compound, symmetry, system, theory, IP [eV]
InSe, R3m, "sheet, 2 layers", DFT (LDA), 5.75